| formula | space group | method | result |
|---|---|---|---|
| strontium zinc aluminum silicide Sr2Zn3AlSi4 | P-4m2 | r²SCAN | unscreened plasma energy of free electrons 4.82 eV; least unscreened plasma energy over polarisations 1.11 eV; lowest plasmon 13.85 eV; sunlight absorbed by an opaque piece 45 %; daylight through a 10 nm film 23 %; width of hyperbolic range 0.58 eV |
| barium tantalum sulfide BaTaS3 | Pm-3m | r²SCAN | unscreened plasma energy of free electrons 4.29 eV; lowest plasmon 1.47 eV; width of clear window above plasmon 0.39 eV; sunlight absorbed by an opaque piece 57 %; daylight through a 10 nm film 76 %; mean interband ε2 from 800 to 2500 nm 0.50 |
| Y3Pt2Sn4 intermetallic | C2/m | r²SCAN | unscreened plasma energy of free electrons 2.77 eV; least unscreened plasma energy over polarisations 2.42 eV; lowest plasmon 13.58 eV; sunlight absorbed by an opaque piece 46 %; daylight through a 10 nm film 30 %; width of hyperbolic range 0.00 eV |
| BCLaNi | P4/nmm | r²SCAN | unscreened plasma energy of free electrons 2.54 eV; least unscreened plasma energy over polarisations 1.78 eV; lowest plasmon 12.32 eV; sunlight absorbed by an opaque piece 53 %; daylight through a 10 nm film 31 %; width of hyperbolic range 0.00 eV |